Task: estimate the MS0 result for S substituting for O in La3BiO (R-3m) (1 in 9) (remark: doubtful: it includes the strain energy of another functional's geometry).
Answer: energy of substitution 2.62 eV

Q: What does r2SCAN meta-GGA give for the Sb_Sn defect in YIn2SnSe4 (P2/m) (1 in every 4 substituted)?
A: The cell parameter a is 7.408 angstrom, the lattice constant b is 4.159 angstrom, the cell parameter along the c axis is 7.591 angstrom, the average distance from the impurity site to the 6 nearest atoms is 2.953 angstrom and the relative variation of the volume per atom is 1.152 %.

Task: estimate the DFT-LDA result for the (001) surface of Al4Si (I4/m) (14.1 Å film).
Answer: DOS within ~0.2 eV of E_F 0.427 states/eV per atom

Q: What does HSE06 hybrid DFT give for the neutral V_Co defect in LaCo2BP (I4mm) (25-atom host supercell, chemical potentials taken from the elemental phases) (remark: doubtful: it includes the strain energy of another functional's geometry)?
A: The formation energy E_f is 1.98 eV.